Calculated properties

- monoclinic HfO2 in P21/c, In replacing Hf paired with Cu at an interstitial site (In(Hf)–Cu(i)), charge +1, spin 1/2, about C1 symmetry, nucleus: Cu with 4 O at 1.90 to 1.93 Å, 1 In at 2.51 Å and 1 Hf at 2.58 Å, part of the defect and with the most spin: PBEsol on HSE06 geometries (remark: not checked against measurements) quadrupole coupling eQVzz/h of ⁶³Cu 8.12 MHz
- α-cristobalite SiO2(101) with 4.9 Q³ silanols/nm², O atom (in C7H9O2Si; bonded to C and Si; accepting an H bond from O) of the adsorbed product of the step O-SiPh(OMe)2* + H2O → O-SiPh(OH)(OMe)* + MeOH (earlier: SiPh(OMe)3 binds at O-H and loses OMe as MeOH), surface concentration Γ = 0.61 nm⁻²: PBEsol ΔSCF on r2SCAN+rVV10 geometries (remark: not checked against measurements; the product may have lower forms) core-level O 1s binding-energy shift (relative to O bonded to C and Si in gaseous SiPh(OMe)3) 0.17 eV
- gaseous MgCp(vinyl), name: (cyclopentadienyl)(vinyl)magnesium: ωB97M-V//ωB97X-D3(BJ) (remark: not checked against measurements; the ion is at best metastable) adiabatic electron affinity -0.14 eV, anion vertical detachment energy 0.37 eV
- first-order saddle point of the gas-phase OAT reaction Ir(CH2CHCH2)(CO)3 + N2O -> IrO(CH2CHCH2)(CO)3 + N2, reaction step 2 of 2 on the singlet potential energy surface: ωB97X-D3(BJ) magnitude of the imaginary frequency 158 cm-1, C-O distance (shorter additional bond between the two reactants) 2.16 Å, C-O Mayer bond order (shorter additional bond between the two reactants) 0.23, C-O distance (longer additional bond between the two reactants) 3.69 Å, C-O Mayer bond order (longer additional bond between the two reactants) 0.16, total Hirshfeld charge on the first reactant's atoms 0.42 e